Crystal & Space group & Case & measured & Theory & Remark & Result \\
\hline
FeCo$_2$Ga$_4$ & I4/mmm & - & - & r2SCAN with spin–orbit coupling & - & local orbital moment on Fe for spin quantisation along the c axis 0.039 μB; orbital magnetic moment of iron with spins along the a axis 0.049 μB \\
SrCuAuGe$_2$ & I$\bar{4}$m2 & - & - & r2SCAN meta-GGA & - & second-order elastic constant C$_{12}$ 28.7 GPa; second-order elastic constant C$_{44}$ 24.4 GPa \\
Fe$_2$PdO & Cm & - & - & r2SCAN meta-GGA & - & D(E$_F$) 0.40 per eV per atom \\
α-Hf(HPO$_4$)$_2$·H$_2$O & - & hydrogen vacancy (VH), reduced coordinates (0.33, 0.77, 0.33), position 4e & - & r2SCAN+rVV10 with HSE06 band edges & - & acceptor ionization energy (0/1-) 2.34 eV; trap depth E$_c$ − E$_t$ (0/1-) 5.34 eV \\
NiPt$_2$Au & R$\bar{3}$m & 197Au Mössbauer spectrum & - & r2SCAN meta-GGA & - & quadrupolar splitting for Au 0.53 mm/s; EFG tensor eigenvalue V$_{zz}$ for Au 5.02 ×10²¹ V/m²; EFG asymmetry parameter η at the Au site 0.00 \\
Pt$_3$Sn (111)/Mo-terminated MoB$_2$ (0001) (rhombohedral MoB$_2$ structure) stack & - & - & - & r2SCAN+rVV10 & - & interfacial work of adhesion (bounded above by 2γ of the metal) 2.75 J/m² \\
Ca$_3$Pt$_2$Zn$_3$ & Pnma & - & - & r2SCAN meta-GGA & - & EFG tensor eigenvalue V$_{zz}$ for Pt -14.1 ×10²¹ V/m²; EFG asymmetry parameter η at the Pt site 0.86 \\
Ba$_5$As$_2$OS & Cmc2$_1$ & electron transport & - & r2SCAN with spin–orbit coupling & The undoped crystal's own electrons and holes change the coefficient by 10 μV/K or more up to 10¹⁸ per cm³ at 900 K, and the second set's often at heavier doping and lower temperature too. Those values hang on the gap, and on giving electrons and holes the same relaxation time. r2SCAN usually makes a gap too narrow. HSE06 gives these bands a gap of 1.12 eV & absolute Seebeck coefficient S(T = 900 K) at doping level N = 1e+21 cm⁻³ -53 μV/K \\
Y6FeAl2 & P-62m & - & - & r2SCAN with spin–orbit coupling & - & magnetocrystalline anisotropy K -0.11 MJ/m³; E$_{MAE}$ -0.16 meV per magnetic atom \\
a-Ba$_{0.8}$La$_{0.2}$O$_{1.1}$/Si & - & - & - & r2SCAN meta-GGA & a learned potential made the glass; this method failed its lab check & gate dielectric density 5.394 g/cm^3; high-frequency dielectric constant of the insulator 3.766 \\
HfFe$_2$Al$_{10}$ & Cmcm & - & - & r2SCAN meta-GGA & - & average net Bader charge per Fe atom -5.29 e; average net Bader charge per Al atom 0.93 e \\
SiAs$_4$Se$_8$ & F$\bar{4}$3m & selenium vacancy (VSe), reduced coordinates (0.62, 0.62, 0.62), position 16e & - & DD-RSH-CAM & further charges may be stable & trap level E$_t$ − E$_v$ (2+/0) 0.40 eV; trap depth E$_c$ − E$_t$ (2+/0) 0.60 eV \\
Mg$_6$Ni$_{16}$As$_7$ & Fm$\bar{3}$m & - & - & r2SCAN meta-GGA & - & energy of the lowest plasmon mode 19.10 eV \\
I41md NbAs(001) on Pbcn W2C(111) & - & - & - & r2SCAN+rVV10 & the work of separation and contact potential missed their lab checks & work of interfacial separation 3.04 J/m²; contact potential across the interface 0.06 eV \\
Gd$_x$Y$_{1-x}$TaO$_4$ (x = 0.375) & C2/c & randomly substituted solid solution & - & r2SCAN meta-GGA & - & net spin magnetic moment per atom 0.00 μB/atom \\
CaAu$_2$F$_{12}$ & C2 & - & - & r2SCAN+rVV10 & - & EFG tensor eigenvalue V$_{zz}$ for Au -3.55 ×10²¹ V/m²; EFG asymmetry parameter η at the Au site 0.09 \\
FeRuRh6 & P4/mmm & - & - & r2SCAN with spin–orbit coupling & - & magnetocrystalline anisotropy K 0.31 MJ/m³; E$_{MAE}$ 0.21 meV per magnetic atom \\
EuPt4Ge12 & Im-3 & - & - & r2SCAN meta-GGA & - & EFG tensor eigenvalue V$_{zz}$ for Pt 5.80 ×10²¹ V/m²; EFG asymmetry parameter η at the Pt site 0.02 \\
InNbO4 & P2/c & In on Nb's site, in the growth that favours it most & - & r2SCAN with HSE06 band edges & - & formation energy (E$_F$ = E$_g$/2) 1.96 eV \\
Sc$_2$Mg$_2$C & R$\bar{3}$m & - & - & r2SCAN meta-GGA & - & calculated energy gap 0.0 eV \\
RhPt2Ag & R-3m & - & - & r2SCAN meta-GGA & - & Curie temp. 246 K; mean-field ordering temperature 481 K; magnon bandwidth W 653 meV \\
Li2UNpN4 & I-4m2 & 237Np Mössbauer spectrum & - & r2SCAN meta-GGA & - & Np isomer shift relative to NpAl$_2$ -15 mm/s \\
pyrite-type OsS$_2$ & Pa$\bar{3}$ & r2SCAN-optimized structure & optical gap 2.0 eV (pyrite, polycrystal) & G₀W₀@r2SCAN & - & calculated energy gap 0.3 eV \\
triclinic HfZrO$_4$ (001) [baddeleyite (001)]/rhombohedral Bi$_2$GeTe$_4$ (0001) heterojunction & - & - & - & r2SCAN+rVV10 with HSE06 band edges & this method missed its lab check & ΔE$_c$ (HfZrO$_4$ relative to Bi$_2$GeTe$_4$) 2.28 eV \\
YMgSb$_2$ & P4/nmm & - & - & r2SCAN+rVV10 & - & size of the Mg NMR quadrupolar coupling C$_Q$ 0.216 MHz; highest-frequency Mg NQR line 0.065 MHz \\
cubic CuBr (100)/cubic GaAs (100) heterojunction, coincidence cell 2 & - & - & the interface of GaAs with CuBr: valence band offset 0.85 eV (in size, photoemission) & r2SCAN+rVV10 with HSE06 band edges & not checked against measurements & ΔE$_v$ (CuBr relative to GaAs) -0.06 eV \\
Rb2MoO2F4 & Ama2 & interstitial F, in the growth that favours it most & - & r2SCAN with HSE06 band edges & - & E$_{form}$ at the VBM (q = +1) 0.84 eV \\
Sr2ScAlSe5 & Cmc2_1 & n-type conduction & - & r2SCAN with spin–orbit coupling & - & absolute Seebeck coefficient S(T = 300 K) at doping level N = 1e+21 cm⁻³ -18 μV/K \\
alpha-TiNBr & - & - & - & GW (G₀W₀@r2SCAN) & - & calculated energy gap 1.4 eV \\
Co$_2$ZrIn & Fm$\bar{3}$m & - & - & r2SCAN with spin–orbit coupling & - & magnetocrystalline anisotropy K -0.56 MJ/m³; E$_{MAE}$ -0.11 meV per magnetic atom \\
La$_2$ScGe$_2$ & P4/mbm & - & - & r2SCAN meta-GGA & - & Curie temp. 46 K; mean-field ordering temperature 56 K; Weiss temperature 56 K \\
PdAuGa2 & P21/m & - & - & r2SCAN meta-GGA & - & EFG asymmetry parameter η at the Pd site 0.46; EFG tensor eigenvalue V$_{zz}$ for Au -6.41 ×10²¹ V/m²; EFG asymmetry parameter η at the Au site 0.76 \\